As on O's site in monoclinic ZrO2 (P21/c) (on the O site with 3 Zr neighbours at a mean 2.09 Å, net spin 0 μB at charge +1 and 1 μB at charge 0, in a metastable form at charge +1) was studied in HISS + one-dimensional multiphonon theory with HSE06 coupling (remark: it has rearranged away from the named sites; a lower electronic state was found; one charge is never the lowest (negative U); the carrier changes its orbital on the way; from an extrapolated curve; near or past the s-wave limit, so it only shows fast capture; such values missed their lab check badly, and real capture can be far faster), where its direct multiphonon capture cross-section at 300 K (electron capture at charge +1) equals 1.5e-13 cm².
Fe on Ga's site next to interstitial H in wurtzite GaN (P63mc) (net spin 5 μB at charge +1 and 4 μB at charge 0, in a metastable form at charge 0) was studied in HSE06 + one-dimensional multiphonon theory (remark: a lower electronic state was found; other routes probably dominate; depends on where the coupling is taken; such values missed their lab check badly, and real capture can be far faster), where its direct multiphonon capture cross-section at 300 K (hole capture at charge 0) equals 2.8e-20 cm², its direct multiphonon capture cross-section at 150 K (hole capture at charge 0) equals 1.5e-20 cm², its direct multiphonon capture cross-section at 450 K (hole capture at charge 0) equals 6.4e-20 cm², its direct multiphonon capture coefficient at 300 K (hole capture at charge 0) equals 2.9e-13 cm³/s and its activation energy of the capture cross-section near 300 K (hole capture at charge 0) equals 0.04 eV.
Within DD-r2SCAN + one-dimensional multiphonon theory with HSE06 coupling, Oᵢ in HfO₂ (No. 29) (net spin 1 μB at charge -1 and 0 μB at charge -2) (remark: one charge is never the lowest (negative U); from an extrapolated curve; near or past the s-wave limit, so it only shows fast capture; depends on where the coupling is taken; such values missed their lab check badly, and real capture can be far faster) is found to have a direct multiphonon capture cross-section at 300 K (hole capture at charge -2) of 1.1e-14 cm².
A W_In-Sn_Ga pair in InGaZnO₄ (No. 10) (with its cations ordered, on the In site with 6 O neighbours at a mean 2.19 Å, net spin 1 μB at charge +3 and 2 μB at charge +2) was studied in r2SCAN + one-dimensional multiphonon theory with HSE06 coupling (remark: the same atoms are lower as another defect; the pair isn't bound at some charges; the repulsion is overstated; such values missed their lab check badly, and real capture can be far faster), where its direct multiphonon capture cross-section at 300 K (hole capture at charge +2) equals 6.7e-24 cm².
B on C's site next to Mg on Si's site in 4H-SiC (P63mc) (on the quasi-cubic site of C and the quasi-cubic site of Si, net spin 2 μB at charge +1 and 1 μB at charge 0, in a metastable form at charge 0) was studied in DD-r2SCAN + one-dimensional multiphonon theory with HSE06 coupling (remark: one charge is never the lowest (negative U); from an extrapolated curve; other routes probably dominate; such values missed their lab check badly, and real capture can be far faster), where its direct multiphonon capture cross-section at 300 K (electron capture at charge +1) equals 4e-17 cm².
Within r2SCAN + one-dimensional multiphonon theory with HSE06 coupling, a Vac_O-Hf_Ga pair in beta-Ga₂O₃ (No. 12) (on the Ga site with 6 O neighbours at a mean 2.00 Å and the O site with 4 Ga neighbours at a mean 2.01 Å, net spin 1 μB at charge +2 and 0 μB at charge +1, in a metastable form at charge +2 and +1) (remark: one charge is never the lowest (negative U); the pair isn't bound at some charges; near or past the s-wave limit, so it only shows fast capture; such values missed their lab check badly, and real capture can be far faster) is found to have a direct multiphonon capture cross-section at 300 K (electron capture at charge +2) of 6.5e-13 cm².
Si on N's site next to interstitial H in β-Si3N4 (P63/m) (on the N site with 3 Si neighbours at a mean 1.74 Å, net spin 1 μB at charge -1 and 0 μB at charge -2, in a metastable form at charge -2) was studied in r2SCAN + one-dimensional multiphonon theory with HSE06 coupling (remark: one charge is never the lowest (negative U); the pair isn't bound at some charges; depends on where the coupling is taken; such values missed their lab check badly, and real capture can be far faster), where its direct multiphonon capture cross-section at 300 K (electron capture at charge -1) equals 1.5e-17 cm².
Within r2SCAN + one-dimensional multiphonon theory with HSE06 coupling, F on O's site next to a vacancy of In in bixbyite In2O3 (Ia-3) (on the In site with 6 O neighbours at a mean 2.19 Å, net spin 1 μB at charge -1 and 0 μB at charge -2) (remark: one charge is never the lowest (negative U); the host also self-traps holes; from an extrapolated curve; other routes probably dominate; such values missed their lab check badly, and real capture can be far faster) is found to have a direct multiphonon capture cross-section at 300 K (hole capture at charge -2) of 4.7e-15 cm².
Within DD-r2SCAN + one-dimensional multiphonon theory with HSE06 coupling, C_O in ordered Hf₀.₅Zr₀.₅O₂ (No. 7) (on the O site with 2 Hf + 2 Zr neighbours at a mean 2.19 Å, net spin 0 μB at charge +2 and 1 μB at charge +1, in a metastable form at charge +2) (remark: one charge is never the lowest (negative U); the host also self-traps holes; such values missed their lab check badly, and real capture can be far faster) is found to have a direct multiphonon capture cross-section at 300 K (hole capture at charge +1) of 7.1e-23 cm².
Mn on Al's site in α-Al2O3 (R-3c) (net spin 3 μB at charge +1 and 4 μB at charge 0) was studied in DD-r2SCAN + one-dimensional multiphonon theory with HSE06 coupling (remark: depends on where the coupling is taken; such values missed their lab check badly, and real capture can be far faster), where its direct multiphonon capture cross-section at 300 K (hole capture at charge 0) equals 4.3e-22 cm².
Within DD-r2SCAN + one-dimensional multiphonon theory with HSE06 coupling, a Hᵢ-As_Ga pair in zinc-blende GaAs (No. 216) (net spin 1 μB at charge 0 and 0 μB at charge -1) (remark: one charge is never the lowest (negative U); such values missed their lab check badly, and real capture can be far faster) is found to have a direct multiphonon capture cross-section at 300 K (electron capture at charge 0) of 2.8e-15 cm².
N_O in cassiterite (SnO₂) (net spin 1 μB at charge 0 and 0 μB at charge -1) was studied in HISS + one-dimensional multiphonon theory with HSE06 coupling (remark: other routes probably dominate; depends on where the coupling is taken; such values missed their lab check badly, and real capture can be far faster), where its direct multiphonon capture cross-section at 300 K (electron capture at charge 0) equals 2.1e-19 cm².
A Pt_Si-Ge_Si pair in diamond cubic Si (net spin 1 μB at charge +1 and 0 μB at charge 0) was studied in DD-r2SCAN + one-dimensional multiphonon theory with HSE06 coupling (remark: the spin is unsure; the pair isn't bound at some charges; the carrier changes its orbital on the way; from an extrapolated curve; such values missed their lab check badly, and real capture can be far faster), where its direct multiphonon capture cross-section at 300 K (hole capture at charge 0) equals 3.9e-16 cm².
Si on La's site in hexagonal La2O3 (P-3m1) (net spin 1 μB at charge 0 and 0 μB at charge -1, in a metastable form at charge 0) was studied in r2SCAN + one-dimensional multiphonon theory with HSE06 coupling (remark: one charge is never the lowest (negative U); the host also self-traps holes; other routes probably dominate; such values missed their lab check badly, and real capture can be far faster), where its direct multiphonon capture cross-section at 300 K (hole capture at charge -1) equals 4.5e-21 cm².
Pd_Ti in rutile TiO₂ (No. 136) (net spin 2 μB at charge +2 and 1 μB at charge +1) was studied in HISS + one-dimensional multiphonon theory with HSE06 coupling (remark: the same atoms are lower as another defect; depends on the cell's size; the host also self-traps holes; from an extrapolated curve; such values missed their lab check badly, and real capture can be far faster), where its direct multiphonon capture cross-section at 300 K (hole capture at charge +1) equals 2.8e-15 cm².
Within DD-r2SCAN + one-dimensional multiphonon theory with HSE06 coupling, Mo on Zn's site in wurtzite ZnO (P63mc) (net spin 0 μB at charge +4 and 1 μB at charge +3) (remark: an unsure charge correction; from an extrapolated curve; other routes probably dominate; such values missed their lab check badly, and real capture can be far faster) is found to have a direct multiphonon capture cross-section at 300 K (electron capture at charge +4) of 9.8e-22 cm².
A F_O-C_O pair in low quartz (SiO₂) (net spin 1 μB at charge 0 and 0 μB at charge -1) was studied in r2SCAN + one-dimensional multiphonon theory with HSE06 coupling (remark: other routes probably dominate; such values missed their lab check badly, and real capture can be far faster), where its direct multiphonon capture cross-section at 300 K (hole capture at charge -1) equals 3e-23 cm².
Within HISS + one-dimensional multiphonon theory with HSE06 coupling, a Vac_N-Be_Al pair in wurtzite AlN (No. 186) (net spin 0 μB at charge 0 and 1 μB at charge -1) (remark: from an extrapolated curve; such values missed their lab check badly, and real capture can be far faster) is found to have a direct multiphonon capture cross-section at 300 K (electron capture at charge 0) of 1.1e-15 cm².
Within DD-r2SCAN + one-dimensional multiphonon theory with HSE06 coupling, N on O's site in HfSiO4 (I41/amd) (net spin 1 μB at charge +2 and 0 μB at charge +1, in a metastable form at charge +1) (remark: one charge is never the lowest (negative U); the same atoms are lower as another defect; such values missed their lab check badly, and real capture can be far faster) is found to have a direct multiphonon capture cross-section at 300 K (hole capture at charge +1) of 3.1e-20 cm².